First-principles data

DFT-HSE06 predicts that Li3Hg2In3Te8 (P-4) has a formation energy from the elements of -0.6 eV per atom.
r2SCAN-L gives trigonal Pt2 Ru1 (P3̄m1) a formation energy from the elements of 0.0 eV per atom.
DFT-r2SCAN gives trigonal As1 B6 P2 Sb3 (P3m1) a formation energy from the elements of 0.1 eV per atom.
DFT-r2SCAN gives tetragonal Al1 N2 Zr1 (I4₁/amd) a formation energy from the elements of -1.4 eV per atom.
rVV10 predicts that trigonal S5 Se1 Sn2 Zr1 (P3m1) has a formation energy from the elements of -0.9 eV per atom.
RPA@r2SCAN predicts that rhombohedral H2 K1 Rb1 (R3m) has a formation energy from the elements of -0.3 eV per atom.
PET-OMAD-S (machine-learned potential) gives tetragonal Cd4 S5 Sn1 (I4/mmm) a formation energy from the elements of -0.5 eV per atom.
DFT-HSE06 gives tetragonal Al1 N8 Sc7 (I4/mmm) a formation energy from the elements of -1.9 eV per atom.
PET-OMat-S (machine-learned potential) predicts that monoclinic Ge1 P1 Sb1 Zn1 (Cc) has a formation energy from the elements of -0.1 eV per atom.
rev-vdW-DF2 gives tetragonal Fe1 Ge3 Mn4 (P4/mmm) (remark: doubtful: it includes the strain energy of another functional's geometry) a formation energy from the elements of 0.0 eV per atom.
DFT-PBEsol predicts that triclinic Bi2 S3 Te1 (P1) has a formation energy from the elements of -0.2 eV per atom.
SevenNet-l3i5 (machine-learned potential) predicts that trigonal Mg1 Ni2 P2 Y1 (P3̄m1) has a formation energy from the elements of -0.9 eV per atom.
PET-OMAD-S (machine-learned potential) predicts that triclinic Al1 P1 S2 Se2 (P1) has a formation energy from the elements of -0.5 eV per atom.
vdW-DF-cx predicts that rock-salt ScSe (Fm-3m) has a formation energy from the elements of -1.7 eV per atom.
DFT-PBEsol gives inverse spinel Mg2TiO4 (Imma) a formation energy from the elements of -2.9 eV per atom. In the lab, Mg2TiO4 (Fd-3m) shows a formation enthalpy of -2164 kJ/mol (298 K).
DFT-PBEsol predicts that cubic Mg1 Se4 Zn3 (P4̄3m) has a formation energy from the elements of -0.8 eV per atom.
DFT-PBEsol predicts that tetragonal Ag1 Co1 V4 (P4/mmm) has a formation energy from the elements of 0.1 eV per atom.
DFT (LDA) predicts that tetragonal Co1 Ge2 Hf1 (P4/nmm) (remark: doubtful: it includes the strain energy of another functional's geometry) has a formation energy from the elements of -0.6 eV per atom.
PET-OMat-S (machine-learned potential) gives Heusler TiRu₂Al a formation energy from the elements of -0.7 eV per atom.
r2SCAN+rVV10 gives hexagonal Al3 Co1 Ge2 Sc3 (P6̄2m) a formation energy from the elements of -0.8 eV per atom.
rVV10 predicts that trigonal S7 Sn3 Te1 Zr1 (P3m1) has a formation energy from the elements of -0.7 eV per atom.
DFT-PBEsol predicts that CaAg3Ga2 (Cmmm) has a formation energy from the elements of -0.3 eV per atom.
r2SCAN+rVV10 gives TiRhAg2 (I4/mmm) a formation energy from the elements of -0.2 eV per atom.
PET-MAD-S 1.6 (machine-learned potential) predicts that Ga3As2Sb (Pmn21) has a formation energy from the elements of -0.4 eV per atom.
optB86b-vdW gives rhombohedral Al1 C2 O6 Rb1 (R3̄) a formation energy from the elements of -2.1 eV per atom.
PBEsol+SOC gives rhombohedral Al3 In1 P1 Sb3 (R3m) (remark: doubtful: it includes the strain energy of another functional's geometry) a formation energy from the elements of -0.1 eV per atom.
MACE-MPA-0 (machine-learned potential) predicts that monoclinic Cu1 Te4 V2 (C2/m) has a formation energy from the elements of -0.3 eV per atom.
DFT-PBEsol gives trigonal As1 In3 N1 Sb1 (P3m1) a formation energy from the elements of 0.2 eV per atom.
DFT-PBEsol gives Sn3C (P63mc) a formation energy from the elements of 0.5 eV per atom.
SOGGA gives tetragonal Au2 Co1 Ni1 Sn8 (I4/mmm) a formation energy from the elements of -0.2 eV per atom.
PET-OMAD-S+D3(BJ) (machine-learned potential) predicts that triclinic PCl₃ (phosphorus trichloride) (P1̄) has a formation energy from the elements of -0.8 eV per atom.
SCAN gives orthorhombic Ta1 Ti1 W4 (Cmm2) (remark: doubtful: it includes the strain energy of another functional's geometry) a formation energy from the elements of 0.0 eV per atom.